First-principles data

r²SCAN ΔSCF gives a Zn atom (with a share of the trapped electrons; neighbours O at 1.87 and 2.07 Å; H at 2.20 Å; nearest metal Ga at 2.32 Å; 1.87 Å from the defect) at an O vacancy holding one H (charge -1; as H on metal; the missing O was bonded to 1 Ga and 2 Zn; nearest metals Zn at 1.9 Å, Ga at 2.0 Å, Zn at 2.1 Å, Ga at 2.6 Å and Zn at 2.9 Å) in InGaZnO₄ in the amorphous phase (remark: not checked against measurements; a learned potential made the glass; metals trap two of the electrons, and in HSE06 such forms are almost never as stable as charge +1; includes a lasting rearrangement of the glass; without the cell's charged background, about 0.2 eV higher per unit of positive charge) a Zn 2p core-level shift (CLS) from the mean Zn binding energy in the pristine film of 0.45 eV.
r²SCAN ΔSCF predicts that a Zn atom (neighbours O at 1.91, 1.93, 2.00 and 2.06 Å; nearest metal In at 2.84 Å) in amorphous mixed oxide of indium, gallium and zinc in the atomic proportions 10:1:1 (pristine, quenched model 3) (remark: not checked against measurements; a learned potential made the glass) has a Zn 2p core-level shift (CLS) from the mean Zn binding energy in the pristine film of 0.42 eV.
LAK ΔSCF on r²SCAN geometries predicts that a Zn atom (neighbours O at 1.93, 1.94, 2.02 and 2.04 Å; nearest metal In at 3.08 Å) in amorphous oxide of In and Zn in the atomic ratio 5:1 (pristine, quenched model 1) (remark: not checked against measurements; a learned potential made the glass) has a Zn 2p core-level shift (CLS) from the mean Zn binding energy in the pristine film of 0.14 eV.
r²SCAN ΔSCF predicts that a Zn atom (neighbours O at 1.91, 1.97, 2.00 and 2.13 Å; nearest metal Ga at 2.74 Å; 2.55 Å from the defect) at interstitial H (charge +1; as a hydroxyl; nearest metals Zn at 2.4 Å, Zn at 2.5 Å, Zn at 2.5 Å, Zn at 2.6 Å and Zn at 2.6 Å) in amorphous Ga-Zn oxide (Ga:Zn = 1:5) (remark: not checked against measurements; a learned potential made the glass; without the cell's charged background, about 0.2 eV higher per unit of positive charge) has a Zn 2p core-level shift (CLS) from the mean Zn binding energy in the pristine film of 0.32 eV.